DFT results

1. monoclinic ordered Ge0.625Si0.375 (Pm), +3.6% biaxial strain parallel to (001): MACE-MPA-0 (machine-learned potential) (remark: without LO-TO splitting) top optical phonon 316 cm⁻¹
2. Li3H2F (P-3m1): PET-MAD-S 1.6 (machine-learned potential) shear modulus (Hill average) 45.54 GPa, Young's modulus (Hill average) 103.3 GPa, elastic constant C11 114.1 GPa, elastic constant C12 17.39 GPa, elastic constant C13 9.25 GPa, elastic constant C33 122.8 GPa
3. CdSc2O4 (P-42m), on the lattice of CdGa2O4: hybrid DFT (HSE06) (remark: doubtful: two programs disagree under PBEsol) lowest optical phonon at the zone centre (negative if imaginary) 48.01 cm⁻¹
4. hexagonal Mo2BSn (P63/mmc): PET-OMat-S (machine-learned potential) elastic constant C44 93.53 GPa, Poisson's ratio (Hill average) 0.283, longitudinal speed of sound in a polycrystal 5.446 km/s, transverse speed of sound in a polycrystal 2.997 km/s, elastic Debye temperature 401.1 K